Computed values

formula & system & method & remark & E(+1/0) − EV in bixbyite In2O3 [eV] & transition level below conduction band of bixbyite In2O3 (+1/0) [eV] & (+1/0) charge transition level above the a-Al2O3 VBM [eV] & (+1/0) charge transition level below the CBM of amorphous Al2O3 [eV] \\
\hline
O_i near the a-Al2O3/bixbyite In2O3(001) interface & 0.0 Å into the amorphous Al2O3 from interface 2, bonded to 2 Al + 1 O at charge +2, bonded to 4 In at charge -2 & DFT-HSE06 & one site in one model; a metastable level; this method missed its lab check & 1.06 & 1.54 & 0.59 & 4.85 \\